According to RPBE, Hg2Mg3ZnSe6 (#1) has an electron effective mass of 0.12 electron masses.
According to DFT (PBE), ordered Sn0.25Ge0.75F2 (#5) (remark: doubtful) has an electron effective mass of 0.96 electron masses.
According to DFT (PBEsol), a 2D slab of boron nitride (#187) (1-layer) has an electron effective mass of 0.93 electron masses.
At the DFT (PBEsol) level, ordered K0.5Rb0.5YCdAs2 (#8) (remark: doubtful) shows an electron effective mass of 0.33 electron masses.
At the r2SCAN meta-GGA level, ordered GeSb2Se1.5Te2.5 (#8) (remark: doubtful) shows an electron effective mass of 0.24 electron masses.
At the PBE+D3(BJ) level, a 2D slab of TiPt2S2Se4 (#8) (1-layer) shows an electron effective mass of 0.86 electron masses.
According to TPSS, BaCu2O2 (#141) has an electron effective mass of 0.35 electron masses.
According to DFT-LDA, Pb3SnI8 (P2/m) has an electron effective mass of 0.31 electron masses.
According to DFT (PBEsol), ordered NaTa0.5Nb0.5O3 (#160) (remark: doubtful) has an electron effective mass of 0.56 electron masses.
At the WC level, Cd2ZnTe3 (C2) shows an electron effective mass of 0.06 electron masses.
At the PBEsol+D3(BJ) level, Ga4SbAs2P (P-42m) (remark: doubtful: the gap is so narrow that the bands may be inverted) shows an electron effective mass of 0.03 electron masses.
At the r2SCAN meta-GGA level, a sheet of Sn2ZrPtS4Se4 (remark: doubtful) shows an electron effective mass of 0.40 electron masses.
According to r2SCAN meta-GGA, GeSb2Se4 (#160) (remark: doubtful) has an electron effective mass of 0.19 electron masses.
At the DFT (PBEsol) level, titanium orthosilicate (#31) shows an electron effective mass of 1.12 electron masses.
At the LDA (VWN) level, a sheet of 2H-WTe2 (P63/mmc) (1 layer) shows an electron effective mass of 0.32 electron masses.
According to PBE+D3(BJ), ordered In0.5Al1.5O3 (#146) has an electron effective mass of 0.36 electron masses.
According to PBE+D3(BJ), ordered Sn0.25Ge0.25Si0.5O2 (#1) has an electron effective mass of 0.60 electron masses.
According to PBE+D3(BJ), a 2D slab of ordered In0.5Ga0.5Se (#186) (4-layer slab) has an electron effective mass of 0.14 electron masses.
According to DFT (PBEsol), CdZn4Te5 (R3m) has an electron effective mass of 0.08 electron masses.
According to non-SCC DFTB+LJ (tight binding), a 2D slab of 3R-molybdenum(IV) sulfide (1-layer) has an electron effective mass of 0.58 electron masses.
According to DFT (PBEsol), TiSiN2O (#8) has an electron effective mass of 1.80 electron masses.
At the PBE+D3(BJ) level, a 2D slab of WSSe (#160) (1-layer) (remark: doubtful) shows an electron effective mass of 0.69 electron masses.
At the DFT (PBE) level, MgCdZnTe3 (#186) shows an electron effective mass of 0.10 electron masses.
According to DFT (PBE), Cd6Te3SSe2 (#8) has an electron effective mass of 0.06 electron masses.
At the DFT (PBE) level, ordered Zn3Al1.5Ga0.5O6 (#6) shows an electron effective mass of 0.24 electron masses.
At the DFT-LDA level, LuAlO3 (R3c) shows an electron effective mass of 0.37 electron masses.
According to PBEsol+D3(BJ), a sheet of Al2SeS (P63mc) (3 layers) (remark: doubtful) has an electron effective mass of 0.47 electron masses.
At the DFT-LDA level, a sheet of HfZrS4 (C2/m) (2 layers) (remark: doubtful) shows an electron effective mass of 0.44 electron masses.
At the PBE+D3(BJ) level, a sheet of Hf3S4Se2 (Cm) (2 layers) (remark: doubtful) shows an electron effective mass of 0.40 electron masses.
At the DFT-LDA level, Zn4SnGeSi2N8 (P1) shows an electron effective mass of 0.22 electron masses.
At the r2SCAN meta-GGA level, YScNb2O8 (#3) (remark: doubtful) shows an electron effective mass of 2.26 electron masses.
According to PBE+D3(BJ), ordered In0.75Ga0.25Se (#6) has an electron effective mass of 0.07 electron masses.